First-principles data

Calculations on the reaction NH2* + aniline → NHPh* + NH3 on α-cristobalite SiO2(101) with 4.9 NH2 per nm² (1.63 nm² cell) with HSE06-D3(BJ)//r²SCAN+rVV10 (remark: r2SCAN+rVV10 missed its lab check on barriers; the slab has a lower form; the surface is metastable, as it has a lower form) yield an activation barrier from the adsorbed state of 1.58 eV and an ETS − E(separated reactants) of 0.80 eV.
Calculations on the reaction Si-H* + HfCpCl3 → Si-Cl* + HfH(C5H5)Cl2 (HfCpCl3 = trichloro(cyclopentadienyl)hafnium) on Si(100)-(2×1), with one H on each dimer atom (1.18 nm² cell) with optB88-vdW//r²SCAN+rVV10 (remark: r2SCAN+rVV10 missed its lab check on barriers) yield an activation barrier from the adsorbed state of 1.18 eV and an ETS − E(separated reactants) of 0.55 eV.